First-principles data

| formula | case | theory | mean length of its Si-Ge bonds to the surface before the kick [Å] | Si–H distance inside the group before the recoil kick [Å] | Si–F distance inside the group before the recoil kick [Å] | group Bader charge q_Bader before recoil [e] |
|---|---|---|---|---|---|---|
| slab of Si0.5Ge0.5(100)-(2×1) with each dimer atom capped by a single H and HF subsequently added at an areal density of 3.3 nm⁻² | recoil ejection of SiHF from the surface, COM kick to SiHF along the outward normal, 2 Si-Ge bonds to slab, group's Si at depth 3.13 Å from topmost atom, A_cell = 1.22 nm², T = 0 K | DFT-r2SCAN | 2.38 | 1.48 | 1.62 | 0.19 |